{"formula": "Ta2VN3", "sg": "R32", "xc": "DFT-LDA", "lowest optical phonon frequency at Γ (imaginary shown as negative) [1/cm]": 234.1}
{"formula": "Hf2SrSnO6", "sg": "P4/mmm, tetragonal", "xc": "DFT (PBEsol)", "lowest optical phonon frequency at Γ (imaginary shown as negative) [1/cm]": -143.1}